DFT results

Formula  Space group  Theory  Result  expt.
TaRu<sub>3</sub>  Pm-3m, cubic  the RPA on formation and cohesion (on r2SCAN's orbitals)  cohesive energy E<sub>coh</sub> from ACFDT-RPA 7.15 eV atom⁻¹; compound formation energy from RPA total energies -0.20 eV atom⁻¹  -
ZrReSi  P-62m, hexagonal  the RPA on formation and cohesion (on r2SCAN's orbitals)  cohesive energy E<sub>coh</sub> from ACFDT-RPA 6.88 eV atom⁻¹  -
orthorhombic B<sub>6</sub>S  -  the RPA on formation and cohesion (on r2SCAN's orbitals)  cohesive energy E<sub>coh</sub> from ACFDT-RPA 5.51 eV atom⁻¹; compound formation energy from RPA total energies -0.32 eV atom⁻¹  -
hexagonal TaB<sub>2</sub>  -  the RPA on formation and cohesion (on r2SCAN's orbitals)  cohesive energy E<sub>coh</sub> from ACFDT-RPA 7.08 eV atom⁻¹; compound formation energy from RPA total energies -0.66 eV atom⁻¹  cohesive energy = 7.269 eV per atom (derived from formation enthalpy at 298 K), formation enthalpy = -209.2 kJ/mol (hexagonal, 298 K)
SrBC2  C2/m, No. 12  the RPA on formation and cohesion (on r2SCAN's orbitals)  cohesive energy E<sub>coh</sub> from ACFDT-RPA 5.63 eV atom⁻¹; compound formation energy from RPA total energies -0.30 eV atom⁻¹  -
cubic SrTiO<sub>3</sub>  Pm-3m, cubic  the RPA on formation and cohesion (on r2SCAN's orbitals)  cohesive energy E<sub>coh</sub> from ACFDT-RPA 6.10 eV atom⁻¹  -
SnS<sub>3</sub>  P2<sub>1</sub>/m, monoclinic  the RPA on formation and cohesion (on r2SCAN's orbitals)  cohesive energy E<sub>coh</sub> from ACFDT-RPA 3.23 eV atom⁻¹  -
Bi<sub>2</sub>Te<sub>2</sub>O<sub>7</sub>  C2/m, monoclinic  the RPA on formation and cohesion (on r2SCAN's orbitals)  cohesive energy E<sub>coh</sub> from ACFDT-RPA 3.62 eV atom⁻¹; compound formation energy from RPA total energies -1.20 eV atom⁻¹  -
Ca2SnS4  Cmmm  the RPA on formation and cohesion (on r2SCAN's orbitals)  cohesive energy E<sub>coh</sub> from ACFDT-RPA 4.08 eV atom⁻¹  -